First-principles data

Q: What does vdW-DF-cx give for Ca2O7Zn5 (space group R3m)?
A: The electron effective mass is 0.23 m_e.

Q: What does WC give for cubic perovskite BaMoO3 (under 15 GPa)?
A: The density of states within about 0.2 eV of the Fermi level is 0.348 states/eV per atom.